Task: estimate the rev-vdW-DF2 result for an interstitial sulfur atom inside an isolated WS2 monolayer (2H polytype) with both in-plane lattice constants expanded by 4% (remark: the same atoms are lower as another defect; an unsure charge correction; such values missed their lab check).
Answer: trap level E_t − E_v (0/−2) 1.59 eV, trap depth E_c − E_t (0/−2) -0.58 eV and CTL (0/-2) w.r.t. vacuum -4.15 eV